DFT results

Ge2SbV [#160] / LDA / density of states within about 0.2 eV of the Fermi level: 0.821 states/eV per atom / mean Fermi velocity: 2.376 10⁵ m/s
HfMoN2 [P-6m2], +2.25% shear strain between [11-20] and [0001] / LDA / density of states within about 0.2 eV of the Fermi level: 0.291 states/eV per atom / mean Fermi velocity: 2.554 10⁵ m/s / energy relative to the unstrained cell: 3.464 meV/atom / shear stress: 4.604 GPa
MoS3SeTa [#156], (0001) plane strained biaxially by +1.6% / LDA / density of states within about 0.2 eV of the Fermi level: 0.426 states/eV per atom
AgIn [#187] / r2SCAN / density of states within about 0.2 eV of the Fermi level: 0.274 states/eV per atom / mean Fermi velocity: 12.06 10⁵ m/s
GeMoSi [#107] / PBEsol / density of states within about 0.2 eV of the Fermi level: 0.140 states/eV per atom
B2CoFe [#119] / LDA / density of states within about 0.2 eV of the Fermi level: 0.585 states/eV per atom / spin polarisation near the Fermi level: -42.80 % / largest spin moment on one atom: 1.391 μB
fluorite-type PtSn2 / LDA / density of states within about 0.2 eV of the Fermi level: 0.371 states/eV per atom / mean Fermi velocity: 8.799 10⁵ m/s
La3Si2 [#127] / RPBE / density of states within about 0.2 eV of the Fermi level: 1.141 states/eV per atom
Al5AuW2 [#123], at a pressure of 5 GPa / PBE / density of states within about 0.2 eV of the Fermi level: 0.201 states/eV per atom
PdSb2Sn [#160] / PBE / density of states within about 0.2 eV of the Fermi level: 0.401 states/eV per atom / mean Fermi velocity: 7.091 10⁵ m/s
SeTeV, free-standing 2D crystal, +3% in-plane uniaxial strain perpendicular to the shortest lattice vector / PBE / density of states within about 0.2 eV of the Fermi level: 0.297 states/eV per atom / spin polarisation near the Fermi level: -23.24 % / largest spin moment on one atom: 0.879 μB
CoCr6Mo [#187], constrained to the MoRe6Co lattice / PBEsol (remark: doubtful) / density of states within about 0.2 eV of the Fermi level: 1.906 states/eV per atom
AgIn2 [#160], at a pressure of 1 GPa / LDA / density of states within about 0.2 eV of the Fermi level: 0.357 states/eV per atom
AlGaSb2 [#8], (001) plane strained biaxially by +1% / PBE / density of states within about 0.2 eV of the Fermi level: 0.407 states/eV per atom / energy relative to the unstrained cell: 1.255 meV/atom / mean in-plane stress, positive in tension: 0.802 GPa
SnMoS4 [P2/m] / r²SCAN+rVV10 / density of states within about 0.2 eV of the Fermi level: 0.388 states/eV per atom
LiMg [#221], constrained to the MgAu lattice / PBEsol / density of states within about 0.2 eV of the Fermi level: 0.386 states/eV per atom / mean Fermi velocity: 9.074 10⁵ m/s